CNH adsorbed on NiAl(110) exposing both Al and Ni atoms | rev-vdW-DF2 | d(C_ads–Ni_surf), shortest 1.89 angstrom | d(C_ads–Al_surf), shortest 1.98 angstrom | d(N_ads–Al_surf), shortest 1.94 angstrom | d(N_ads–Ni_surf), shortest 2.08 angstrom | intra-adsorbate C–N bond length 1.36 angstrom | intra-adsorbate N–H bond length 1.03 angstrom
CH₃NHCHC_ads on nickel (111) | rev-vdW-DF2 | d(C_ads–Ni_surf), shortest 1.84 angstrom | d(N_ads–Ni_surf), shortest 2.05 angstrom | adsorbate C–C bond length 1.40 angstrom | intra-adsorbate C–H bond length 1.10 angstrom | d_max(C-N) within the adsorbate 1.48 angstrom | intra-adsorbate N–H bond length 1.03 angstrom
SiI₂CH₂CHCH₂ adsorbed on Ni-terminated δ-Ni₂Si(100) (axes b < a < c) | rev-vdW-DF2 | d(C_ads–Ni_surf), shortest 2.04 angstrom | d(Si_ads–Ni_surf), shortest 2.26 angstrom | shortest bond between an Si atom of the adsorbate and an Si atom of the surface 2.85 angstrom | d(I_ads–Ni_surf), shortest 2.52 angstrom | longest carbon-carbon bond length in the adsorbate 1.51 angstrom | intra-adsorbate C–Si bond length 1.92 angstrom